binary-encounter-Bethe (BEB) theory on G0W0 levels//ωB97X-D3(BJ) run on gaseous Ti(OiPr)3, name: triisopropoxotitanium (remark: not checked against measurements) finished: total cross section for ionization by electron impact at 8 eV = 0.0784 Å², total cross section for ionization by electron impact at 10 eV = 0.262 Å², total cross section for ionization by electron impact at 12 eV = 1.34 Å², total cross section for ionization by electron impact at 15 eV = 4.61 Å², total cross section for ionization by electron impact at 20 eV = 12.5 Å², total cross section for ionization by electron impact at 30 eV = 23.9 Å²
r²SCAN-D4/SMD//B3LYP-D4 run on aqueous Zr-O scission with OH⁻ as the etching species (Zr(OH)₃-OZr(OH)₃ cluster for ZrO₂), microsolvated with 1 extra H2O, 1 mol·L⁻¹ etchant, hydrolysis mechanism (remark: this method missed its lab check; the change with temperature is unreliable; the metal has fewer neighbors than in many solids, so may react far more easily than its film; the metal may hold too few waters; with so few waters the barrier may be far off; ωB97M-V's barriers on metals are below measured ones; forms with a further bridge, which can be much lower, were left out) finished: log10(k_Eyring/s⁻¹) per bond at 80 °C with 1 mol/L etchant = 4.9
r²SCAN+rVV10 run on bare Rh(111), band of the Mo-F stretch of F bonded to Mo and Rh (mixed with the skeletal bend at Rh bonded to F and 9 Rh; the lower in wavenumber of 2 such; one mode per cell) at the reacting site after the step MoF6 → MoF5* + F*, 1.0 nm² cell (remark: not checked against measurements; the product may have lower forms) finished: integrated IR absorption intensity per cell, polarised along the surface normal = 0.1 km/mol
r²SCAN with semicore states run on amorphous In-Zn oxide (In:Zn = 5:1), O atom (bonded to 2 In and 2 Zn at 2.01 to 2.09 Å), defect-free, quenched sample 3 (remark: such values missed their lab check; a learned potential made the glass) finished: oxygen-17 quadrupolar coupling C_Q = 3.13 MHz
LAK on r²SCAN geometries run on amorphous phase of In-Ga-Zn-O with 5:1:6 cation stoichiometry, O atom (bonded to 2 In and 1 Zn; 3.39 Å from the defect) at two interstitial H from a split H2 (charge 0; as one H on metal and a hydroxyl; the metals nearest to either H are Zn at 1.7 Å, Zn at 1.8 Å, In at 2.7 Å, Zn at 2.7 Å and Zn at 2.7 Å) (remark: such values missed their lab check; a learned potential made the glass) finished: oxygen-17 quadrupolar coupling C_Q = 5.07 MHz
r2SCAN run on diffusion of the N self-interstitial along the Σ5 (310)[001] symmetric tilt grain boundary in rock-salt TiN (remark: not checked against measurements) finished: ΔE_seg (reference: same defect in bulk TiN, negative = segregation favored) = -4.13 eV
LAK on r²SCAN geometries run on amorphous phase of In-Ga-Zn-O with 3:2:1 cation stoichiometry, Ga atom (with a share of the trapped electrons; neighbours O at 1.87, 1.91 and 1.98 Å; nearest metal In at 2.68 Å; 1.53 Å from the defect) at an O vacancy (charge 0; the missing O was bonded to 2 In, 1 Ga and 1 Zn; nearest metals Ga at 1.5 Å, In at 2.1 Å, In at 2.6 Å, Zn at 2.9 Å and Zn at 3.0 Å) (remark: such values missed their lab check; a learned potential made the glass) finished: ⁷¹Ga quadrupole coupling constant (C_Q) = 22.1 MHz, EFG asymmetry parameter η = 0.57
r2SCAN run on ordered Hf₀.₅Zr₀.₅O₂ (Pc), substitutional W impurity at the Hf site paired with an O vacancy defect, alloy with ordered site occupancies, energetically preferred defect structure taken separately for each charge (remark: not checked against measurements) finished: relaxation volume for q = +3, EF at the VBM = -1.8 Å^3, relaxation volume at charge +3, Fermi level at the bottom of the conduction band = 4.4 Å^3
r2SCAN run on GaAs (F4̄3m), substitutional Mn on the Ga site at the Ga-core vacancy-type Frank partial, b = 1/3⟨111⟩, line direction ⟨110⟩, stacking fault on (111), lowest-energy core structure found, one defect per 16.0 Å of dislocation line (remark: this method missed its lab check in Si; includes the potential of a charged line, which depends on the cell) finished: segregation energy to the dislocation for charge state -1, sign chosen so that positive means attraction = 0.54 eV, segregation energy to the dislocation for charge state +1, sign chosen so that positive means attraction = 0.67 eV
harmonic transition-state theory on RPBE//rev-vdW-DF2 run on decomposition step of surface-bound cyclic CCCH₂CH₂CCH(O)CH₂CH₂ to cyclic CCCH₂CH₂CH(O)CCH₂CH plus adsorbed H on Ir(100) finished: log10 kf(200 °C) in s⁻¹ = 6.4, log10 kf(300 °C) in s⁻¹ = 7.6, log10 kf(400 °C) in s⁻¹ = 8.5, log10(k_rev/s⁻¹) at 300 °C, per site at unit coverages = 5.1
HSE06 on r²SCAN geometries run on Ga-Zn-O in the amorphous phase (Ga:Zn at. ratio 5:1), Ga atom (bonded to 5 O; 3.49 Å from the defect) at interstitial H (charge -1; as H on metal; nearest metals Zn at 1.7 Å, Ga at 1.7 Å, Zn at 2.8 Å, Ga at 3.1 Å and Ga at 3.1 Å) (remark: such values missed their lab check; a learned potential made the glass; usually not the lowest form at this charge) finished: ⁷¹Ga quadrupole coupling constant (C_Q) = -15.0 MHz
r²SCAN+rVV10 run on α-cristobalite SiO₂(101) with a single-silanol surface concentration of 4.9 × 10¹⁴ cm⁻², reaction Al-O-H* + SiMe3(NMe2) → Al-O-SiMe3* + HNMe2 (next cycle's ligand exchange; following O-H* + AlMe3 → O-AlMe2* + CH4 and then O-AlMe2* + H2O → O-AlMe(OH)* + CH4 and then O-AlMe(OH)* + H2O → O-Al(OH)2* + CH4; the grafted Al is bonded to one O and one OH of the surface), simulation cell of area 1.63 nm² (remark: includes a rearrangement of the surface; the starting surface has a lower form) finished: ZPE correction to E_ads (before reaction) = -0.01 eV
TASK on r²SCAN geometries run on SiGe:O (F-43m, N_O = 7.3×10²⁰ cm⁻³, 3.12% of Ge sites), ordered alloy, periodic array of neutral dopants, at the undoped r2SCAN lattice, site symmetry mm2, no spin-orbit coupling (remark: not checked against measurements) finished: doping-induced shift of the lowest level of the split conduction band edge = -0.030 eV, spectral weight of the lowest level of the split conduction band edge = 77 %, doping-induced energy shift of the second level from the bottom of the split CB edge manifold = 0.096 eV, spectral weight of the second-lowest CBM-derived level = 14 %
LAK on r²SCAN geometries run on amorphous phase of In-Ga-Zn-O with 1:1:2 cation stoichiometry, Ga atom (bonded to 4 O; 2.80 Å from the defect) at interstitial H (charge +1; as a hydroxyl; nearest metals Zn at 2.3 Å, Zn at 2.4 Å, Ga at 2.8 Å, Zn at 3.1 Å and Ga at 3.2 Å) (remark: such values missed their lab check; a learned potential made the glass; the sign means little, as η is near 1) finished: ⁷¹Ga quadrupole coupling constant (C_Q) = 11.5 MHz
RPBE//rev-vdW-DF2 run on CH₃CCH* → CH₂CCH* + H* on η2-CuAl(001) (Al/Cu-terminated, axis convention b < c < a) (remark: not checked against measurements) finished: ΔrE for separately adsorbed species = 0.55 eV
r²SCAN+rVV10 run on one Ga atom on free-standing monolayer 1H-MoTe2 with two Te vacancies, one in each face and as close as they can be, at the transition state for passing through finished: magnitude of z relative to the sheet midplane = 1.90 Å, Ga Bader charge = 0.10 e, m_Hirshfeld(Ga) = 0.39 μ_B, total spin moment of the cell = 1 μ_B, shortest Ga–Mo interatomic distance = 2.59 Å, energy penalty for distorting the sheet = 0.69 eV